Calculated properties

r²SCAN+rVV10 gives interstitial silver in Mg3CdTe4 [P-43m] (ordered phase of the alloy) a Bader charge of the Ag atom (defect charge +1) of 0.00 e.
DFT-HSE06 gives a pair made of carbon at the oxygen position and tungsten at the hafnium position in HfZrO4 [Pc] (polar orthorhombic phase, Hf and Zr in alternate (001) planes, charge -1, spin 1/2, on the O site with 1 Hf and 2 Zr at a mean 2.11 Å, about C1 symmetry, nucleus: O with 1 Hf at 2.04 Å, 1 W at 2.09 Å and 1 Zr at 2.11 Å, 2.09 Å from the atom with the most spin) a principal ¹⁷O hyperfine value (smallest in size) of 2.58 MHz, a principal ¹⁷O hyperfine value (middle in size) of 5.09 MHz, a principal ¹⁷O hyperfine value (largest in size) of -11.9 MHz and a core-polarization part of the isotropic ¹⁷O hyperfine coupling of 3.10 MHz.
r²SCAN+rVV10 gives the reaction Si2H6(g) + Cl* → SiH3* + SiH3Cl(g) (exchange with a surface group; the two bonds swap partners) at a surface Sn atom next to Ge on Cl-covered Ge(001)-2×1 (2.56 nm² cell) a zero-point correction to the activation barrier (from the adsorbed state) of -0.06 eV, a zero-point correction to the transition-state energy (relative to the separated reactants) of 0.00 eV, a zero-point correction to the adsorption energy before reaction of 0.06 eV and a zero-point correction to the reaction energy (from the separated reactants to the separated products) of 0.04 eV.
transition-state theory on RPBE with r²SCAN+rVV10's prefactor predicts that a single Mn adatom on Au(111) under 1.5% of biaxial compression (remark: not checked against measurements; the prefactor is assumed, and may be tenfold off) has a rate per path of exchange with a surface atom (25 °C) of 1.7e+07 s⁻¹, a rate per path of exchange with a surface atom (100 °C) of 1.8e+08 s⁻¹, a rate per path of exchange with a surface atom (250 °C) of 2.7e+09 s⁻¹ and a rate per path of exchange with a surface atom (400 °C) of 1.2e+10 s⁻¹.
r²SCAN-D4/SMD//B3LYP-D4 gives the aqueous cleavage of the Zr-O bond of Zr(OH)3-OZr(OH)3 (a cluster model of ZrO2) by oxalic acid (3 further explicit waters, etchant at 1 mol/L, an alternative to the lowest path found, a path on which the metal first binds the new group) (remark: this method missed its lab check; the vibrations don't confirm a saddle; the metal has fewer neighbors than in many solids, so may react far more easily than its film; the metal may hold too few waters; ωB97M-V's barriers on metals are below measured ones; forms with a further bridge, which can be much lower, were left out) a Gibbs energy barrier at 25 °C (largest rise from the reactants or any minimum reached first) of 48.8 kJ/mol.
rev-vdW-DF2 predicts that an ordered monolayer of the alkene C8H8 (Ge-H* + R-CH=CH2 → Ge-CH2CH2R*, R = phenyl) on (111)-oriented germanium passivated with one hydrogen atom on each topmost atom (remark: this kind of calculation missed its lab check) has a packing density with the lowest energy per molecule (out of 3.61 and 4.81) of 3.61 molecules/nm².
HSE06 on r²SCAN geometries predicts that an O atom (bonded to 3 Ga; 2.72 Å from the defect) at an O vacancy holding one H (charge -1; as H on metal; the missing O was bonded to 3 Ga; nearest metals Ga at 1.7 Å, Ga at 1.8 Å, Ga at 2.2 Å, In at 3.2 Å and Ga at 3.4 Å) in amorphous indium-gallium oxide (1:5 In:Ga) (remark: such values missed their lab check; a learned potential made the glass; metals trap two of the electrons, and in HSE06 such forms are almost never as stable as charge +1) has a quadrupole coupling C_Q of ¹⁷O of 6.34 MHz.
HSE06 on r²SCAN geometries predicts that a Ga atom (bonded to 4 O; 3.98 Å from the defect) at interstitial H (charge -1; as H on metal; nearest metals Ga at 1.6 Å, Zn at 1.8 Å, Ga at 2.9 Å, Ga at 3.2 Å and In at 3.4 Å) in amorphous In-Ga-Zn-O (In:Ga:Zn = 3:2:1) (remark: such values missed their lab check; a learned potential made the glass; usually not the lowest form at this charge) has a quadrupole coupling C_Q of ⁷¹Ga of 6.6 MHz.
PW6B95-D3(BJ)//ωB97X-D3(BJ) gives the gas-phase proton-transfer reaction ReF6 + CH3OH → Re(CH3O)F5 + HF (remark: the same calculation in ωB97M-V missed its lab check on activation energies; strong spin-orbit coupling is left out) an activation enthalpy at 298 K (from separated reactants, doublet path) of 32.4 kJ/mol.
r²SCAN+rVV10 gives the reaction O-Ta(NtBu)(NEt2)2* + H2O → O-Ta(NtBu)(NEt2)(OH)* + HNEt2 (co-reactant's ligand exchange; following O-H* + Ta(NtBu)(NEt2)3 → O-Ta(NtBu)(NEt2)2* + HNEt2; the grafted Ta is bonded to two O of the surface) on monoclinic HfO2(-111) ALD starting surface with 2.3 terminal hydroxyls and 2.3 bridging hydroxyls (OH) per nm² (1.31 nm² slab cell) a zero-point correction to the activation barrier (from the adsorbed state) of -0.11 eV, a zero-point correction to the transition-state energy (relative to the separated reactants) of 0.01 eV, a zero-point correction to the adsorption energy before reaction of 0.13 eV and a zero-point correction to the reaction energy (from the separated reactants to the separated products) of 0.12 eV.
r²SCAN with a full core hole gives an O atom (neighbours Ga at 1.84 Å (which has 5 O), In at 2.10 Å (5 O), In at 2.52 Å (7 O), In at 2.57 Å (6 O)) in amorphous indium-gallium oxide (2:1 In:Ga) (pristine, quenched model 4, 1 eV broadening, energies calibrated against the measured ZnO peak) (remark: not checked against measurements; a learned potential made the glass) a peak cross-section of the O K-edge absorption (1st of 3 peaks) of 1.08 Mb, a peak cross-section of the O K-edge absorption (2nd of 3 peaks) of 0.89 Mb and a peak cross-section of the O K-edge absorption (3rd of 3 peaks) of 0.53 Mb.
r²SCAN with a full core hole gives an O atom (neighbours Ga at 1.88 Å (which has 3 O), In at 2.07 Å (5 O), In at 2.10 Å (6 O); 2.94 Å from the defect) at an O vacancy (charge 0; the missing O was bonded to 2 In, 1 Ga and 1 Zn; nearest metals Ga at 1.4 Å, In at 2.0 Å, In at 2.2 Å, Zn at 2.6 Å and Ga at 3.2 Å) in amorphous In-Ga-Zn-O (In:Ga:Zn = 3:1:1) (1 eV smearing, energy calibration from the experimental ZnO peak position) (remark: such values missed their lab check; a learned potential made the glass; it may ionize in a larger cell) an onset of the O K-edge absorption (where the cross-section reaches 0.25 Mb) of 531.37 eV, a centroid of the O K-edge absorption (over 528 to 548 eV) of 538.68 eV, a peak energy of the O K-edge absorption (1st of 2 peaks) of 533.0 eV and a peak energy of the O K-edge absorption (2nd of 2 peaks) of 538.4 eV.
DFT-HSE06 gives a pair made of aluminum at the silicon position and an oxygen vacancy defect in zircon (ZrSiO4) (charge 0, spin 1/2, about Cs symmetry, nucleus: Zr with 7 O at 2.09 to 2.23 Å, 3.07 Å from the atom with the most spin) (remark: the isotropic part is numerically unsure by about 3 MHz; the isotropic part lacks core polarization) a principal ⁹¹Zr hyperfine value (smallest in size) of 1.92 MHz, a principal ⁹¹Zr hyperfine value (middle in size) of 4.78 MHz and a principal ⁹¹Zr hyperfine value (largest in size) of -14.9 MHz.
transition-state theory on r²SCAN+rVV10 gives the reaction Si-N + HBr → Si-Br + H-N of one molecule with one Si-N bond in amorphous-phase Si4O5N2 (at one 1.75 Å Si–N bond selected for a low-energy product, attacked Si coordinated by 2 O and 2 N, leaving N by 3 Si at 88° and 137° to that bond) (remark: not checked against measurements; a learned potential made the glass; may be several orders of magnitude too high; no tunnelling or back reaction) a log10 of the rate constant in s⁻¹ (once the molecule is beside the bond, 25 °C) of -0.9 and a log10 of the rate per bond in s⁻¹ (in equilibrium with the gas at 1 bar, 25 °C) of -4.3.
r²SCAN+rVV10 on rescaled rev-vdW-DF2 geometries gives the Rh_Si defect 0.3 Å beneath the Ni/Si-terminated (111) surface of NiSi (lattice constants ordered b < a < c, rhodium displaced from the site upon relaxation) (remark: the same calculation in rev-vdW-DF2 missed its lab check on pure metals; a host atom moved far off its site) a substitution energy (Rh taken from solid Rh, Si returned to solid Si) of 0.84 eV and a segregation energy (from the like site 4.9 Å deep, negative if this site is favored) of -0.93 eV.
HSE06 ΔSCF on r²SCAN+rVV10 geometries gives a C atom (in C3H9ClSbSeSi; bonded to 3 H and Si; one of 3 alike) of the adsorbed product of the step O-SbCl2* + Se(SiMe3)2 → O-SbCl(Se(SiMe3))* + SiMe3Cl (earlier: SbCl3 binds at O-H and loses Cl as HCl) on α-cristobalite SiO2(101) surface with 4.9 single silanol groups per nm² (adsorbate coverage of 0.61 per nm²) (remark: not checked against measurements; the product may have lower forms; less sure, as electrons probably drifted into a level that the hole pulls down) a core-level C 1s binding-energy shift (relative to C bonded to 3 H and Si in gaseous Se(SiMe3)2) of -0.29 eV.